PBEsol ΔSCF on r²SCAN+rVV10 geometries run on α-cristobalite SiO2(101) with 4.9 NH2 per nm², surface N atom (bonded to H and Si, and to Al of the adsorbate; level with the adsorbate-free surface's top heavy atom) beside the adsorbed product of the step N-H* + AlCl3 → N-AlCl2* + HCl, coverage 0.61 per nm² (remark: its lab check passed, but had no case like this; one of several forms of this termination; the surface is metastable, as it has a lower form; the product may have lower forms) finished: N 1s binding energy (referenced to the vacuum level of the adsorbate-free surface, calibrated to one measured line) = 401.98 eV